DFT results

NaAlS2 [I-42d] / LDA (remark: without LO-TO splitting) / highest-frequency Γ mode without LO–TO splitting: 469 cm^-1
anti-CdI2-type dititanium oxide [No. 164], +2% strain along the [1-100] axis, no transverse cell relaxation / LDA (remark: without LO-TO splitting) / highest-frequency Γ mode without LO–TO splitting: 516 cm^-1
orthorhombic CuLi4NCl2 [No. 71] / LDA / lowest q = 0 optical phonon frequency ν_opt (minus sign if imaginary): 100.6 cm^-1
CuAu-I-type NiMn / LDA (VWN) / net magnetization: 0.0 μ_B/atom